Calculated properties

We ran r2SCAN+rVV10 on LaSb5Y4 in Immm and found that its worst-axis ρ0λ is 85.9 ×10⁻¹⁶ Ω m². When MgCu4Zn8 in I4/mmm is calculated with r2SCAN, the worst-axis ρ0λ is 19.2 ×10⁻¹⁶ Ω m². We ran r2SCAN on BPd2RhSr in P4/mmm and found that its worst-axis ρ0λ is 38.2 ×10⁻¹⁶ Ω m². We ran r2SCAN on Sc6SnZr in P4/mmm and found that its worst-axis ρ0λ is 42.6 ×10⁻¹⁶ Ω m². When Ir4Nb5Zn in P4/mmm is calculated with r2SCAN, the worst-axis ρ0λ is 14.9 ×10⁻¹⁶ Ω m². We ran r2SCAN on Sr8Sn2Ge in C2/m and found that its worst-axis ρ0λ is 102 ×10⁻¹⁶ Ω m² and its current spin polarization is 52 %. When Co3Fe3Ni2 in Immm is calculated with r2SCAN, the worst-axis ρ0λ is 11.2 ×10⁻¹⁶ Ω m² and the current spin polarization is 88 %. When BiSbSc4Te2 in P2/m is calculated with r2SCAN+rVV10, the worst-axis ρ0λ is 18.4 ×10⁻¹⁶ Ω m².